Formula & Symmetry & System & Theory & Remark & Hole eff. mass (directional harmonic avg.) [m_0] \\
\hline
Pb2ZrSnO6 & Amm2 & -3% biaxial strain in the (100) plane & PBEsol & doubtful & 1.597 \\